DFT results

Zr₄AuAs [P4/mcc] by r²SCAN -> density of states at the Fermi level 0.69 per eV per atom
SrCaMgIn [F4̄3m] by r²SCAN -> density of states at the Fermi level 0.54 per eV per atom
Y₈Ge₅Se [I4̄] by r²SCAN -> density of states at the Fermi level 0.58 per eV per atom
HfZrPd₃ [C2/m] by r²SCAN -> density of states at the Fermi level 0.62 per eV per atom
Sc2Mg2Cu3 [R-3m] by r²SCAN -> density of states at the Fermi level 0.48 per eV per atom
Y₂NiSb₄ [P4̄m2] by r²SCAN+rVV10 -> density of states at the Fermi level 0.41 per eV per atom
LaMgRu₂Ge₂ [P4mm] by r²SCAN -> density of states at the Fermi level 0.38 per eV per atom
BaHgPuTe₃ [P2₁/m] by r²SCAN+rVV10 -> density of states at the Fermi level 0.20 per eV per atom
HfTaCr₄ [F4̄3m] by r²SCAN -> density of states at the Fermi level 0.52 per eV per atom
La₂Ni₄ZnSb₃ [P4̄m2] by r²SCAN -> density of states at the Fermi level 0.51 per eV per atom
Ca5Mg [P4/mmm] by r²SCAN -> density of states at the Fermi level 1.06 per eV per atom
VWPt₂ [Cmmm] by r²SCAN -> density of states at the Fermi level 0.56 per eV per atom
Cu4AlS4 [I-42m] by r²SCAN -> density of states at the Fermi level 0.39 per eV per atom
Ti₂FeGa₃ [P6₃/mmc] by r²SCAN -> density of states at the Fermi level 0.64 per eV per atom
PdAu₂Bi [P4/mmm] by r²SCAN -> density of states at the Fermi level 0.36 per eV per atom
CaIr₂Sb₂ [P4/nmm] by r²SCAN -> density of states at the Fermi level 0.40 per eV per atom
La2Ru2Sn2N [C2/m] by r²SCAN -> density of states at the Fermi level 0.51 per eV per atom
Ca₃Cu₄Si₂ [C2/m] by r²SCAN -> density of states at the Fermi level 0.34 per eV per atom
L12 TmIn₃ by r²SCAN -> density of states at the Fermi level 0.48 per eV per atom
B2 YMg [Pm-3m] by r²SCAN -> density of states at the Fermi level 1.20 per eV per atom
Cu₃AsO₄ [P4̄3m] by r²SCAN -> density of states at the Fermi level 0.27 per eV per atom
LaAg3Ga2 [Cmmm] by r²SCAN -> density of states at the Fermi level 0.39 per eV per atom
RhPdPt2 [P4/mmm] by r²SCAN -> density of states at the Fermi level 1.17 per eV per atom
La₂Co₂Sn [Cmmm] by r²SCAN -> density of states at the Fermi level 0.62 per eV per atom